* Ca2Rh (I4/mmm): r²SCAN+rVV10 4d-projected electron count per Rh site in the occupied bands 9.0, DOS-weighted average of E − EF over occupied Rh 4d states -1.87 eV
* TiNi₄Pt (P6/mmm): r2SCAN mean net atomic charge of Ti from Bader analysis 1.55 e, mean net atomic charge of Ni from Bader analysis -0.15 e, mean net atomic charge of Pt from Bader analysis -0.95 e